DFT results

Formula  Symmetry  Case  Functional  Result
Pd1 Sc1 Zn4  F-43m  neutral Sc-on-Zn antisite defect, cell size N_atoms = 24  HSEsol+SOC  N(E) within ~0.4 eV of EF 0.458 states/eV per atom
Hf1 Mn2 Nb1  P4/mmm  -  LDA  N(E) within ~0.4 eV of EF 0.893 states/eV per atom; maximum atom-resolved spin moment 0.003 Bohr magnetons